First-principles data

DFT-HSE06 gives an O dangling bond (backed by one Ge) near the interface of GeO2 on Ge(110) (1.6 Å deep in a-GeO2, measured from interface 1) (remark: one site in one model; one charge is only metastable; the defect moves or rebonds away from this site; a nearby site is lower; a lower state of another sort isn't counted; its rebonding leaves an atom further out short of a bond; this method missed its lab check) an E(+1/0) − EV, with EV of Ge of -0.65 eV.
DFT-HSE06 gives interstitial H near the Ge(001)/HfO2 interface (0.5 Å into the Ge from interface 2, the lower (001) face of Ge against HfO2, bonded to 1 O at charge +1, bonded to 1 O at charge -1) (remark: one site in one model; one charge is only metastable; its depth differs with its charge; this method missed its lab check) an E(+1/0) − EV, with EV of Ge of 3.23 eV, a depth of the (+1/0) transition level below the Ge conduction band edge of -2.57 eV, an ε(+1/0) − E_VBM, a-HfO2 of 5.03 eV and an EC − Et (+1/0, a-HfO2) of 0.53 eV.